First-principles data

MgAl$_{2}$GeO$_{6}$ (C2/c), Mg-site Ag ($\mathrm{Ag_{Mg}}$), 1 in 4 / r2SCAN / net spin moment of the cell 1 μB / largest spin moment on one atom 0.435 μB
FeTa$_{2}$O$_{6}$ (C2/m), neutral Ta vacancy defect ($\mathrm{Vac_{Ta}}$), 36-atom cell / MS-PBEl / net spin moment of the cell 19 μB / largest spin moment on one atom 4.086 μB
GeS$_{2}$O$_{8}$ (C2/m), O-site N ($\mathrm{N_{O}}$) (site 2 of 3), 1 in 24 / LDA / net spin moment of the cell 1 μB / largest spin moment on one atom 0.286 μB
ilmenite-type MgGeO$_{3}$ (R$\bar{3}$), Ge-site Ru ($\mathrm{Ru_{Ge}}$), 25% Ru / PBEsol / net spin moment of the cell 1.999 μB / largest spin moment on one atom 1.442 μB
Ba$_{2}$CN$_{2}$BrI (Cm), neutral N antisite on the Br site ($\mathrm{N_{Br}}$), 28-atom cell / r2SCAN / net spin moment of the cell 2 μB / largest spin moment on one atom 1.803 μB
CrPtPd$_{6}$ (P4/mmm), Pt-site Ga ($\mathrm{Ga_{Pt}}$), 1 in 4 / r2SCAN (remark: doubtful) / net spin moment of the cell 9.928 μB
PdPt$_{3}$S$_{4}$ (P4$_{2}$/m), S-site P ($\mathrm{P_{S}}$), 1 in 16 / r2SCAN+rVV10 (remark: doubtful: the moment doesn't fit the electron count, so bands are partly filled on this k-mesh) / net spin moment of the cell 0.542 μB / largest spin moment on one atom 0.093 μB
ζ-Nb$_{2}$O$_{5}$, Nb-site Gd ($\mathrm{Gd_{Nb}}$), 1 in 8 / PBEsol / net spin moment of the cell 5 μB / largest spin moment on one atom 6.653 μB
CdZnSi2P4 (I-4), Au substituting for Cd, 1 in 5 / r2SCAN+D4 (remark: doubtful: the moment doesn't fit the electron count, so bands are partly filled on this k-mesh) / net spin moment of the cell 0.885 μB / largest spin moment on one atom 0.139 μB
Sr2CaMoO6 (P21/c), K substituting for Sr, 1 in 8 / r2SCAN+D3(BJ)-ATM / net spin moment of the cell 1 μB / largest spin moment on one atom 0.586 μB
Cu$_{2}$B$_{2}$SSe$_{3}$ (C2), S-site As ($\mathrm{As_{S}}$), 1 in 4 / PBEsol (remark: doubtful: the moment doesn't fit the electron count, so bands are partly filled on this k-mesh) / net spin moment of the cell 0.661 μB / largest spin moment on one atom 0.085 μB
K$_{2}$NaIrH$_{6}$ (Fm$\bar{3}$m), Ir-site Ti ($\mathrm{Ti_{Ir}}$), 1 in 4 / MS2 / net spin moment of the cell 1 μB / largest spin moment on one atom 0.841 μB
Ba2PrSbO6 (R-3), neutral Ba-on-Pr antisite, 40-atom cell / PBEsol / net spin moment of the cell 5 μB / largest spin moment on one atom 1.579 μB
Ca6Sn2O (Fm-3m), Mn substituting for Sn, 1 in 8 / optPBE-vdW (remark: doubtful: the moment doesn't fit the electron count, so bands are partly filled on this k-mesh) / net spin moment of the cell 4.002 μB / largest spin moment on one atom 3.976 μB
double perovskite Sr$_{2}$AlNbO$_{6}$, Al-site Zn ($\mathrm{Zn_{Al}}$), 1 in 4 / AM05 (remark: doubtful) / net spin moment of the cell 0.974 μB
Ca$_{2}$Ga$_{2}$O$_{5}$ (Ima2), O-site C ($\mathrm{C_{O}}$) (4-fold site), 1 in 20 / r2SCAN+rVV10 / net spin moment of the cell 2 μB / largest spin moment on one atom 1.099 μB